First-principles data

formula & space group & case & method & relative area of the {0001} form in the equilibrium morphology [%] \\
\hline
NaSbTeO6 & P-31c & face: (0 0 1) & r2SCAN & 44 \\
YF3 & P-3c1 & - & r2SCAN+rVV10 & 27 \\
Mg2La3Si3 & P63/mcm & face: (0 0 1) & r2SCAN+rVV10 & 16 \\
Ti4Li2O9 & P-3c1 & face: (0 0 1) & r2SCAN & 60 \\